Computed values

Calculations on O-site N in MgHOF in #62 (site fraction 1/8) with r²SCAN yield a computed electronic gap between occupied and empty levels of 1.599 eV.
With HSE, we obtain for Te-site P (next to 2 Ac, 3 Na and 1 Sb) in AcNa2SbTe4 in #10 (site fraction 1/16) a computed electronic gap between occupied and empty levels of 0.000 eV.
With HSE, we obtain for Zn-site Ga (site 1 of 7) in ordered Mg0.125Zn0.875O in #160 (site fraction 1/21) a computed electronic gap between occupied and empty levels of 0.000 eV.
Calculations on O-site N (site 1 of 6) in LuLa3O6 in #6 (site fraction 1/18) with AM05 yield a computed electronic gap between occupied and empty levels of 0.319 eV.
Calculations on neutral H in an interstitial position in SrSbAsO6 in #149 (27-atom supercell) with DD-r²SCANH yield a computed electronic gap between occupied and empty levels of 3.069 eV, a net μ_spin per cell of 1 Bohr magnetons and a maximum spin magnetic moment on a single atom of 0.199 Bohr magnetons.
Calculations on a neutral missing Sn atom (site 1 of 2) in Sn2CdPbSe4 in #6 (32-atom supercell) with HSE yield a computed electronic gap between occupied and empty levels of 0.086 eV.
Calculations on Mo2WS5Te in #156 with r²SCAN+rVV10 yield a computed electronic gap between occupied and empty levels of 0.046 eV.
Calculations on SnHg2GeAs4 in #82 with HSE yield a computed electronic gap between occupied and empty levels of 0.030 eV.
Calculations on O-site N in WK3O3F3 in #146 (site fraction 1/9) with RS-DDH yield a computed electronic gap between occupied and empty levels of 4.452 eV, a net μ_spin per cell of 1 Bohr magnetons and a maximum spin magnetic moment on a single atom of 0.639 Bohr magnetons.
With r²SCAN, we obtain for Y-site Mn in β-Y2Si2O7 in #12 (site fraction 1/6) a computed electronic gap between occupied and empty levels of 1.154 eV.
With GGA-PBEsol, we obtain for Nb-site Bi (6-fold site) in NbSeO5 in #1 (site fraction 1/4) a computed electronic gap between occupied and empty levels of 1.177 eV.
Calculations on P-site Bi in Ag3PSe4 in #31 (site fraction 1/4) with M11 yield a computed electronic gap between occupied and empty levels of 4.385 eV.